Computed values

DFT-PBEsol predicts that randomly placed Ag atoms on Ni sites in NiSi (Pnma) (3.1 per 100 lattice sites, or 6% of the Ni sites) has a typical Ag–Ag nearest-neighbor distance of 4.18 Å, a typical interatomic distance from silver to the closest nickel atom of 2.68 Å, a typical interatomic distance from silver to the closest silicon atom of 2.41 Å, a typical Ni–Ni nearest-neighbor distance of 2.64 Å, a typical interatomic distance from nickel to the closest silicon atom of 2.27 Å and a typical Si–Si nearest-neighbor distance of 2.64 Å.

r2SCAN+rVV10 on rev-vdW-DF2 geometries gives an ordered monolayer of the amine C10H6F17N (R-NH2 → RNH2*, R = 1H,1H,2H,2H-perfluorodecyl) on adsorbate-free Ti(0001) surface (2.69 molecules per nm², 1 per cell) (remark: this kind of calculation missed its lab check; r2SCAN+rVV10's magnetism here may be an artefact; such changes were mostly too negative; without spin, though the layer may be magnetic) a work function change upon coating of -1.25 eV.

DFT-PBEsol gives t-phase ZrO₂ (space group P42/nmc) with 3.12 cation% Ba and 3.12 cation% W (stress-free, one quasi-random Zr30BaWO64 cell) (remark: not checked against measurements) a calculated electronic band gap (counting any defect levels) of 2.9 eV.

r2SCAN+rVV10//rev-vdW-DF2 gives Rh(CH₂CHCH₂)₃(a) → Rh(CH₂CHCH₂)₂(a) + CH₂CHCH₂(a) on oxygen-precovered rhodium (211) at 7.9 O nm⁻² (1.78 nm² cell) (remark: the same calculation in rev-vdW-DF2 missed its lab check on clean surfaces' barriers; the slab's lower magnetic state isn't used; it binds differently on the clean surface; the clean surface's value is doubtful) a change in transition-state energy from the clean surface, with both energies relative to the gas of 2.55 eV.

DFT-PBEsol predicts that Ru impurity in the Σ5 (001) twist GB of fcc Ir (one solute atom per 0.74 nm²) (remark: the same calculation in r2SCAN missed its lab check) has a lowest segregation energy, referenced to a substitutional site in bulk Ir (negative values favour segregation) of -0.04 eV.

HSE06 ΔSCF on r2SCAN+rVV10 geometries predicts that a C atom (in C10H24N3O3W; bonded to N and 3 C; one of 2 alike) of the adsorbed product of the step O-W(NtBu)2(NMe2)* + O3 → O-W(NtBu)2(NMeCH2-OOOH)* (earlier: W(NtBu)2(NMe2)2 binds at O-H and loses NMe2 as HNMe2) on α-cristobalite SiO2(101) with 4.9 single silanols per nm² (coverage 0.61 per nm²) (remark: not checked against measurements; the product may have lower forms) has a core-level C 1s binding-energy shift (relative to C bonded to N and 3 C in gaseous W(NtBu)2(NMe2)2) of 0.36 eV.

r2SCAN+rVV10//rev-vdW-DF2 predicts that the reaction Sc(N(CH3)2)3(g) + SiH3N(CH3)2(g) → ScSi(s) + 4 CH3NCH2(g) + 7/2 H2(g) (remark: this method missed its lab check, putting depositions too far uphill) has a ΔE_elec of reaction of 4.62 eV, a free energy change of the reaction at 200 °C, 1 bar of each gas of 0.47 eV, a free energy change of the reaction at 300 °C, 1 bar of each gas of -0.25 eV and a free energy change of the reaction at 400 °C, 1 bar of each gas of -0.97 eV.

DFT-r2SCAN predicts that the Be_Si-Oᵢ complex in 4H-CSi (4H polytype, charge -1, Cs symmetry, local vibrational mode: the 2nd highest of 4, mostly of atoms other than the defect's O and Be) has a kinetic energy fraction of the mode localized on a C neighbor at 1.36 Å from the defect O of 0.78, a fraction of the mode's kinetic energy on a nearby Si atom (larger contribution of 2 such atoms) of 0.10 and a squared amplitude of the normalized mass-weighted eigenvector on a nearby Si atom (smaller value of 2 such atoms) of 0.10.

DFT-r2SCAN predicts that Ti diffusing by the vacancy mechanism in Hf (P6₃/mmc) (on Hf's site, paired with a vacancy of Hf) has a transition-state titanium magnetic moment of 1.27 Bohr magnetons, a saddle-point relaxation volume of -10.7 Å^3 and a shortest Ti-Hf interatomic distance at the saddle point of 2.84 Å.

CCSD(T)//ωB97X-D3(BJ) gives the vapor-phase oxidative addition (OA) step MoCl₄ + H₂S → MoH(SH)Cl₄ (remark: the same calculation in ωB97M-V missed its lab check on activation energies; its basis overbinds saddles with such heavy atoms, so the barrier is probably too low) a Δ‡H at 298 K (triplet PES, referenced to separated reactants) of 223.7 kJ mol⁻¹.

HSE06-D3(BJ)//r2SCAN+rVV10 predicts that the etch step (*Ge)3GeBr + H(g) → (*Ge)2GeHBr + *Ge• (H• breaking the Ge-Ge back bond) on (111)-oriented germanium in which every top surface atom carries one Br atom (1.25 nm² cell) (remark: its k-points omit Γ, so the gap may be too wide; the saddle may be that of another motion) has a calculated thin-slab band gap including surface states at the transition state of 1.57 eV.

r2SCAN ΔSCF on r2SCAN+rVV10 geometries predicts that a Nb atom (bonded to 5 Cl, and to O of the surface) of intact adsorbed NbCl5 on hydroxylated α-Al2O3(0001), with 15.3 bridging OH per nm² (coverage 0.73 per nm²) (remark: not checked against measurements; a bond of the surface opens; less sure for a transition metal in a compound) has an initial-state contribution to the Nb 3d5/2 core-level shift relative to Nb bonded to 5 Cl in gas-phase NbCl₅ of -1.33 eV.

DFT-r2SCAN gives GaN (P63mc) with Al on 2.78% of the Ga sites (1.2×10²¹ cm⁻³) (periodic array of neutral dopants, at the undoped r2SCAN lattice, no spin-orbit coupling) (remark: not checked against measurements) an electron–dopant scattering potential (rms matrix element × cell volume) for states 0.61 Å⁻¹ apart and 1.21 eV from the band edge of 18 eV Å³.

DFT-r2SCAN gives an O atom (bonded to 3 Ga; 3.73 Å from the defect) at interstitial H (charge +1; as a hydroxyl; nearest metals Ga at 2.3 Å, Ga at 2.4 Å, Ga at 2.4 Å, Ga at 2.5 Å and Ga at 2.9 Å) in amorphous-phase Ga₂O₃ (remark: such values missed their lab check; a learned potential made the glass) a nuclear quadrupole coupling constant C_Q of ¹⁷O of 5.11 MHz and an EFG asymmetry parameter η of 0.52.

RPBE gives a single niobium adatom on a bare RuAl(110) surface (unreacted with the surface) (remark: the same calculation in r2SCAN+rVV10 missed its lab check) an adatom adsorption energy vs. free atom, sign chosen so that positive means bound of 5.87 eV.

CCSD(T)//ωB97X-D3(BJ) predicts that the gas-phase dissociation GeMe3(OSiH3) → GeMe2(OSiH3) + CH3 (remark: not checked against measurements) has a BDE(0 K) of 3.49 eV.